Calculated properties

At the r²SCAN+rVV10//rev-vdW-DF2 level, *SiClI2 → *SiClI + *I on NbSi2(10-12) (Si-terminated) (remark: not checked against measurements) shows a reaction energy for separately adsorbed reactants and products of -0.64 eV.

At the PBE0-D3(BJ) level, the gas-phase reaction VCl3I → VCl3 + I shows an interatomic distance from vanadium to the iodine atom of the leaving ligand in the reactant of 2.487 Å, a total bond order to the leaving ligand (Wiberg-Mayer analysis) of 1.15, a relaxed force constant of the breaking bond of 184 N/m, a Bader charge of the leaving ligand in the reactant of -0.33 e and a vertical bond dissociation energy, electronic energy only of 219 kJ/mol.

At the B2GP-PLYP-D3(BJ)//ωB97X-D3(BJ) level, the gas-phase dissociative ionization e⁻ + Si(OMe)3 → Si(OMe)2 + OCH3⁺ (rearranged) + 2 e⁻ (remark: not checked against measurements) shows a thermochemical threshold at 0 K of 10.02 eV.

At the DFT (r2SCAN) level, a Zn atom (bonded to 4 O; 3.29 Å from the defect) at an O vacancy (charge 0; the missing O was bonded to 2 In and 2 Ga; nearest metals In at 1.6 Å, Ga at 2.0 Å, Ga at 2.4 Å, In at 2.6 Å and Zn at 2.9 Å) in amorphous InGaZnO4 (remark: such values missed their lab check; a learned potential made the glass) shows a ⁶⁷Zn C_Q of -16.6 MHz and an EFG tensor asymmetry of 0.18.

At the PBEsol on r²SCAN geometries level, Cu dissolved in hexagonal ZrB2 in P6/mmm (rich limits set by the pure elements or spontaneous vacancies, ignoring other compounds) (remark: not checked against measurements; may not be converged with the cell's size; this route is in doubt) shows a Q_int (equilibrium, Zr-rich, from the most stable site) of 8.13 eV and a Q_int (equilibrium, B-rich, from the most stable site) of 7.18 eV.

According to HISS, F occupying the oxygen site in amorphous 1:3:6 In-Ga-Zn oxide (at an O site originally bonded to Ga at 1.79 Å, Zn at 1.90 Å, Zn at 2.00 Å, Fermi level at the conduction band minimum, against ½F2 and ½O2) (remark: a learned potential made the glass; not checked against measurements; one site in one model; a lower form of another sort isn't counted) has a formation energy in charge state +1 of 0.07 eV.

At the ωB97M-V//ωB97X-D3(BJ) level, gaseous MoH2Cl (name: chlorodihydridomolybdenum) shows a Mo 4d weight in the hole orbital created by vertical ionization of 73 %, a Cl 3p weight in the hole orbital created by vertical ionization of 16 %, a Mo 5s weight in the hole orbital created by vertical ionization of 8 % and an RMS radius of the orbital vacated by vertical ionization of 1.4 Å.

According to r²SCAN on r²SCAN+rVV10 geometries, a surface Ru atom (bonded to 9 Ru, and to Cl of the adsorbate; level with the adsorbate-free surface's top heavy atom; one of 3 alike) beside reacted HCl (split into Cl (on Ru) and H (on Ru)) on clean (0001) surface of ruthenium (coverage 0.99 per nm²) (remark: other products may be lower) has a ground-state Bader charge of Ru of 0.09 e and a Ru Bader charge (core-hole state, incl. hole charge) of -0.20 e.

At the HISS level, As at the O position in monoclinic Ga2O3 (on the O site with 3 Ga neighbours at a mean 1.91 Å, net spin 1 μB at charge +2 and 0 μB at charge +1, in a metastable form at charge +1) (remark: one charge is never the lowest (negative U); such values missed their lab check) shows a 0 K emission peak width (FWHM) for capture of a CBM electron by the +2 charge state of 0.51 eV.

According to LDA on r²SCAN+rVV10 geometries, an unsupported (001) nanosheet comprising 6 cationic layers of orthorhombic Pca21-HfO2 (polar axis c, at +3% biaxial strain, bare, faces named by its polarization as cut) (remark: not checked against measurements) has an energy of the equally strained parent crystal relative to the unstrained bulk monoclinic (P21/c) phase of 173.7 meV per cation.

At the PBE0-D3(BJ) level, the gas-phase reaction Zr(NEt2)4 → Zr(NHEt)(NEt2)3 + C2H4 (remark: not checked against measurements) shows a molar enthalpy of reaction, Δ_rH_m, at 298 K of 87.8 kJ/mol and a reaction entropy at a temperature of 298 K and a pressure of 1 bar of 164 J/(mol K).

At the r²SCAN+rVV10 level, the reaction O(surface) + 2 HF(g) → 2 F(surface) + H2O(g) on initially bare ZrO2(-111) (monoclinic phase), 0.8 O/nm² exchanged, 2 F in for every O out (1.33 nm² cell) (remark: not checked against measurements) shows a mean energy change of the reaction on going from zero to this coverage of -2.67 eV.

At the r²SCAN on r²SCAN+rVV10 geometries level, a surface Al atom (bonded to 6 Ni and 2 Al, and to Cl of the adsorbate; 0.2 Å above the adsorbate-free surface's top heavy atom; one of 2 alike) beside intact adsorbed InCl3 on bare NiAl(110) (coverage 1.08 per nm²) shows a ground-state Bader charge of Al of 1.76 e and an Al Bader charge (core-hole state, incl. hole charge) of 0.37 e.

At the CCSD(T)//ωB97X-D3(BJ) level, the formation of H⁻ and neutral SnH(thf) by DEA to SnH2(thf) in the gas phase (thf: tetrahydrofuran) (remark: not checked against measurements) shows a thermochemical threshold at 0 K of 2.05 eV.

At the DFT (PBEsol) level, 6-atom silver cluster on the (111) surface of silver (unreacted with the surface) (remark: the same calculation in r2SCAN+rVV10 missed its lab check) shows an energy of the heaped or upright form less the flat-lying form of 0.30 eV.

At the r²SCAN-D4//ωB97X-D3(BJ) level, the gas-phase dissociative ionization e⁻ + CuCp(PH3) → Cu(PH3) + Cp⁺ + 2 e⁻ (remark: not checked against measurements) shows a thermochemical threshold at 0 K of 11.83 eV.